DFT results

FePdNi6 (space group #187), neutral point defect V_Ni (site 1 of 2), vs. pure elements, 24 atoms/cell / GGA-PBEsol / formation energy E_f 1.46 eV